Simulation summary

Calculations on the insertion of Ga(CH₃) into the H₃Si–OCH₃ bond with CCSD(T) at the basis limit yield a ΔE‡_ins of 48.11 kJ/mol and a reaction energy ΔE of -53.24 kJ/mol.
With BEEF-vdW (VASP, runs: 64), we obtain for O adsorbed on monolayer Rh on Pt(111) after exposure to 1.34 L of O₂ at 350 K an adsorption energy of the last O atoms added of -1.82 eV and an integral adsorption energy per O atom of -2.25 eV.
With HSE06 + SOC, we obtain for a-Ti₀.₅₀Si₀.₅₀/Si contact sample #7 with Si-site C in the film (site #11, neighbors 7 × Ti, 2 × Si) an E_seg relative to the bulk of -0.37 eV and an electron barrier height shift of 0.043 eV.
Calculations on a (112̄3) boundary between two Ru grains with r2SCAN meta-GGA yield a boundary energy γ of 1.868 J/m^2, an excess volume ΔV/A of 0.291 Å and a specific resistance of 0.654 fΩ m².
With a tunnelling model on HSE06 + SOC, we obtain for a-Ti₀.₅₀Si₀.₅₀/Si contact sample #7 with Si-site As in the film (site #3, neighbors 7 × Ti, 1 × Si) a decimal logarithm of the specific contact resistivity in ohm cm² of -9.01.
With HSE06 (CP2K, on a learned potential's structure, auxiliary basis: admm-tz2p, spin orbit: False), we obtain for the elementary diffusion step of Pb across the O–Ge–O unit, with Si(IV) replaced by Ge, at the SiO₂-on-Si(111) boundary (structural model A, around site 1, 117° and 117° Si–O–Si bridges) an E_form vs. the atom in crystalline Si of 0.25 eV.
Calculations on a Σ3(112) grain boundary in Ir with B in hole 1 and S for its roomy atom and Si for its tight atom with r2SCAN meta-GGA yield an E_seg per defect of -1.27 eV, a boundary energy γ of -2.41 J/m^2 and an excess volume ΔV/A of 2.25 Å.
With kinetic Monte Carlo on BEEF-vdW (VASP), we obtain for O adsorbed on monolayer Pd on Ru(0001) after exposure to 3 L of O₂ at 350 K an O adatom coverage of 0.00 ML.
With r²SCAN (VASP, free layers: 2, k points: 12, layers: 4), we obtain for oxygen on a monolayer of Ru on Ir(111) at +8% strain an oxygen adsorption energy (θ = 1/4 ML) of -3.67 eV and a differential O adsorption energy from 1/4 to 1/2 ML of -2.71 eV.
Calculations on Cu Σ27(115) GB (form 2) + S_i (site 1) with PET-MAD (a learned potential) yield an E_seg per defect of 0.13 eV and an excess volume ΔV/A of 1.04 Å.
With HSE06 hybrid DFT, we obtain for the Si hop via Si0–Si2+–O at the (111) Si/SiO₂ interface (model A, strain ε = -2.0%, entry 28, d_Si–Si = 2.46 Å, θ_Si–O–Si = 136°) an E_form vs. the atom in crystalline Si of 2.52 eV and a reaction energy ΔE for the diffusion step of 1.00 eV.
Calculations on the second variant of the (112̄3) grain boundary in ruthenium with oxygen occupying interstice 1 with r2SCAN meta-GGA yield an excess volume ΔV/A of 0.499 Å and a specific resistance of 0.808 fΩ m².
With r²SCAN (VASP, unrelaxed, k points: 4), we obtain for a substitutional phosphorus impurity at the amorphous-Ti₀.₅₀Si₀.₅₀-on-Si contact (sample 26, atomic plane 2, Si site 2, first shell of 1 Ti and 4 Si) an E_seg relative to the bulk of -0.32 eV and an electron barrier height shift of -0.140 eV.
With a tunnelling model on HSE06 + SOC, we obtain for a-Ti₀.₅₀Si₀.₅₀/Si contact sample #6 with Si-site Ga in the film (site #7, neighbors 7 × Ti, 3 × Si) a decimal logarithm of the specific contact resistivity in ohm cm² of -8.23.
With r²SCAN (our DFT code, mesh ang: 32), we obtain for the Co Σ3(111) GB with N substituting for Co at the tight site in a 4× supercell an E_seg per defect of 0.85 eV and a boundary energy γ of 0.79 J/m^2.
With r²SCAN (VASP, relaxed, force limit: 0.015, mesh: 3), we obtain for Na moving from one O to the next past their shared Si⁴⁺ in model A of non-crystalline SiO₂ (around site 40, with Si-O-Si angles of 128° and 128°) a hopping barrier of 0.83 eV.